Br-covered NiAl(110) at a coverage of 13.0 Br atoms/nm², starting from the clean surface, lateral cell area of 0.92 nm² by r2SCAN+rVV10 (remark: a rebuilt layer, which a real surface needn't reach; this method missed its lab check on level shifts) -> Φ 6.13 eV, change in work function from the unmodified surface 1.26 eV
Au on Re(0001) in pseudomorphic registry, 3 ML by r2SCAN+rVV10 -> WF 5.38 eV, closest film–substrate contact to Re, first film layer 2.87 Å, Bader charge q per atom, first atomic layer -0.15 e, surface-layer spin moment per atom, magnitude, from Hirshfeld analysis 0.00 Bohr magnetons, first moment of the top layer's d-projected DOS relative to E_F -3.80 eV
CH3 adsorbed on Ir(111), simulation cell of 1.03 nm² in the surface plane by rev-vdW-DF2 -> Φ(θ = 7.8 nm⁻²) 4.86 eV, mean Bader charge per adsorbate at 7.8 per nm² -0.14 e, Φ(θ = 8.7 nm⁻²) 4.75 eV, mean Bader charge per adsorbate at 8.7 per nm² -0.15 e, Φ(θ = 9.7 nm⁻²) 4.73 eV, mean Bader charge per adsorbate at 9.7 per nm² -0.14 e
Rh (Fm-3m), freestanding 1.35 nm (110) film, 10-layer slab by RPBE on rescaled r2SCAN geometries (remark: this method missed its lab check on elements' work functions) -> work function Φ 4.52 eV